Simulation summary

| Formula | Symmetry | Method | Peak separation of the ¹¹⁹Sn quadrupole doublet [mm/s] |
|---|---|---|---|
| SnH2F2 | Im-3m | r²SCAN+rVV10 | 5.11 |
| tin(II) tetrafluoroborate | No. 126 | r2SCAN | 0.03 |